DFT results

When Sc3HfN4 (I4/mmm) is calculated with r2SCAN meta-GGA, the majority-minus-minority spin polarisation of the current is 0.00 %, the lowest Drude plasma frequency in any crystal direction is 4.74 eV, the largest principal plasma frequency is 5.25 eV, the ρ × λ is 16.7 10⁻¹⁶ Ω m², the resistivity times electron mean free path along the axis where the product is smallest is 15.9 10⁻¹⁶ Ω m² and the ρλ figure of merit along the least favorable axis is 18.7 10⁻¹⁶ Ω m².

When Hf4CN3 (Pm-3m) is calculated with r2SCAN meta-GGA, the majority-minus-minority spin polarisation of the current is 0.00 %, the lowest Drude plasma frequency in any crystal direction is 7.53 eV, the largest principal plasma frequency is 7.53 eV, the ρ × λ is 8.8 10⁻¹⁶ Ω m², the resistivity times electron mean free path along the axis where the product is smallest is 8.8 10⁻¹⁶ Ω m² and the ρλ figure of merit along the least favorable axis is 8.8 10⁻¹⁶ Ω m².

When PaOs2 (Cmc2_1) is calculated with r2SCAN meta-GGA, the majority-minus-minority spin polarisation of the current is 0.00 %, the lowest Drude plasma frequency in any crystal direction is 2.17 eV, the largest principal plasma frequency is 3.26 eV, the ρ × λ is 20.5 10⁻¹⁶ Ω m², the resistivity times electron mean free path along the axis where the product is smallest is 17.3 10⁻¹⁶ Ω m² and the ρλ figure of merit along the least favorable axis is 28.0 10⁻¹⁶ Ω m².

When AuCu3-type ScIn3 (Pm-3m) is calculated with r2SCAN meta-GGA, the majority-minus-minority spin polarisation of the current is 0.00 %, the lowest Drude plasma frequency in any crystal direction is 6.17 eV, the largest principal plasma frequency is 6.17 eV, the ρ × λ is 11.4 10⁻¹⁶ Ω m², the resistivity times electron mean free path along the axis where the product is smallest is 11.4 10⁻¹⁶ Ω m² and the ρλ figure of merit along the least favorable axis is 11.4 10⁻¹⁶ Ω m².